CH2NC(CH3)NC + O → CHNC(CH3)NC + OH reaction with all species adsorbed on Ru(10-15) / optB88-vdW//rev-vdW-DF2 (remark: not checked against measurements) / energy of reaction with all species adsorbed separately: 0.31 eV
amorphous Ta2O5, one N2 molecule, at one cell's bottleneck, in a ring of 5 Ta and 5 O atoms, centred 1.86 Å from the nearest atom of the undisturbed glass, closest contact N to O 2.59 Å / r2SCAN+rVV10 (remark: not checked against measurements; a learned potential made the glass) / permeation activation energy EP (maximum along the most favorable pathway through the glass, measured from the free gas): 1.29 eV / Ea for diffusion (highest transition state on the easiest route through the glass vs. the most stable site): 1.37 eV / ΔZPE (permeation barrier): 0.05 eV
bare Co(0001), N atom (bonded to 3 Co of the surface) of reacted NF3 (split into N (on Co) and 3 × F (on Co)), coverage 1.19 per nm² / RPBE ΔSCF on r2SCAN+rVV10 geometries (remark: not checked against measurements; other products may be lower) / XPS chemical shift of N 1s vs. N bonded to 3 F in NF3(g) (adsorbate-free surface work function added): -12.58 eV
gas-phase dissociative electron attachment e⁻ + SiMe2(OSiMe3) → SiMe(OSiMe3)⁻ + CH3 / CCSD(T)//ωB97X-D3(BJ) (remark: not checked against measurements) / thermochemical reaction threshold ΔE(0 K): 2.05 eV
SiF3* → SiF2* + F* on Ir(111) / harmonic transition-state theory on r2SCAN+rVV10//rev-vdW-DF2 (remark: the same calculation in rev-vdW-DF2 missed its lab check on barriers) / log10(k1/s⁻¹), forward step, T = 200 °C: -3.9 / log10(k1/s⁻¹), forward step, T = 300 °C: -0.9 / log10(k1/s⁻¹), forward step, T = 400 °C: 1.2 / log10 kb (s⁻¹ per site, unit coverages) at 300 °C: 8.8
Si(111) with one F bonded to every outermost Si atom, etch step ClF(g) → Cl (on the site's own Si) + F (on the site's own Si), with the surface's Si-Si (the named bond) and Si-F parted (the first reaction of ClF near the Si-Si back bond of (*Si)3SiF), lateral cell area of 1.15 nm² / rev-vdW-DF2//r2SCAN+rVV10 (remark: r2SCAN+rVV10 missed its lab check on barriers; another bond may react more easily) / activation energy Ea, referenced to the adsorbed state: 0.36 eV / transition-state energy relative to the separated reactants: 0.25 eV / barrier height for the reverse reaction: 3.87 eV / overall energy barrier (largest energy rise from any state to any later state): 0.36 eV
elementary step CH2NCH* → CH2NC* + H* on the Si-terminated (011) surface of IrSi (axes b < a < c) / optB88-vdW//rev-vdW-DF2 (remark: the same calculation in rev-vdW-DF2 missed its lab check) / forward barrier Ea,fwd, referenced to the adsorbed reactant: 0.78 eV
In-Ga-Zn oxide (amorphous, 2:1:1 metal atomic ratio), O atom (bonded to 1 In and 2 Ga; to 2 In and 2 Ga without the defect; 3.61 Å from the defect) at an O vacancy (charge +2; the missing O was bonded to 2 In and 1 Ga; nearest metals In at 2.3 Å, Ga at 2.4 Å, In at 2.4 Å, In at 2.7 Å and Ga at 3.5 Å) / HSE06 on r2SCAN geometries (remark: such values missed their lab check; a learned potential made the glass; includes a lasting rearrangement of the glass) / C_Q (e²qQ/h) of ¹⁷O: -3.53 MHz
amorphous InGaZnO4 (cooled at 270 K/ps), Ga atom (bonded to 4 O at 1.80 to 1.89 Å), defect-free, quenched sample 6 / HSE06 on r2SCAN geometries (remark: such values missed their lab check; a learned potential made the glass) / C_Q(⁷¹Ga): 22.0 MHz
slab of GaN(10-10) with one OH adsorbed at each top-layer Ga site and one H at each top-layer N site, etch step *Ga + *NH2 + HF(g) → *Ga-F + NH3(g) (HF turning NH2 into NH3; once the site has reacted with 1 HF), periodic slab with a lateral area of 0.99 nm² / rev-vdW-DF2//r2SCAN+rVV10 (remark: not checked against measurements) / E_ads of the reactant (negative if bound): -0.69 eV / reaction energy from separated reactants to separated products: -0.10 eV / net energy change from separated reactants to separated products at the best site located: -0.59 eV / ΔE_rxn from isolated reactants to adsorbed products (before desorption): -0.52 eV
the gas-phase ion-pair formation e⁻ + PHCl2 → PCl2⁺ + H⁻ + e⁻ / PBE0-D3(BJ)//ωB97X-D3(BJ) (remark: not checked against measurements) / thermochemical reaction threshold ΔE(0 K): 11.02 eV
dissociation of adsorbed C2H6 into C2H5* and H* on Si-terminated t-WSi2(112) (tetragonal) / harmonic transition-state theory on rev-vdW-DF2 (remark: this method missed its lab check on barriers) / log10(k1/s⁻¹), forward step, T = 200 °C: -1.2 / log10(k1/s⁻¹), forward step, T = 300 °C: 1.0 / log10(k1/s⁻¹), forward step, T = 400 °C: 2.5 / log10 kb (s⁻¹ per site, unit coverages) at 300 °C: -5.6 / log₁₀ of the surface reaction probability per collision from the gas phase at 300 °C: -11.0
gas-phase oxidative addition of NH3 to Ir(CH2CHCH2)(CO)3 to form IrH(CH2CHCH2)(NH2)(CO)3 / ωB97X-D3(BJ) / charge on the iridium centre in the product by Hirshfeld partitioning: 0.15 e
zinc-blende BN, Fe at an interstitial site, q = +2, defect density 1×10²⁰ cm⁻³, without phonon-carrier scattering / HSE06 (partly with r2SCAN force constants) + T-matrix and Boltzmann transport (remark: the same calculation in r2SCAN missed its lab check on dopants that give free carriers; the defect's scattering is probably a little low; from a small supercell, whose images affect the defect strongly; rough, as a distortion around the defect is nearly unstable) / lattice thermal conductivity at 300 K with defect scattering from force-constant changes only (defect mass neglected): 257 W/(m K)
rhombohedral BaTiO3 (space group No. 160), As-for-Ba substitution / DD-RSH-CAM / trap level Et − Ev (3+/+): 1.20 eV / trap depth Ec − Et (3+/+): 4.10 eV
elementary step SiH4(ad) → SiH3(ad) + H(ad) on acac-modified Rh(111) (ligand density 1.9 nm⁻²), 1.57 nm² cell, acac: acetylacetonate / harmonic transition-state theory on r2SCAN+rVV10//rev-vdW-DF2 (remark: the same calculation in rev-vdW-DF2 missed its lab check on clean surfaces' barriers; an adsorbed state may be short-lived; the saddle is mainly another motion than the bond's breaking; the slab's lower magnetic state isn't used) / log10 kb (s⁻¹ per site, unit coverages) at 300 °C: -8.0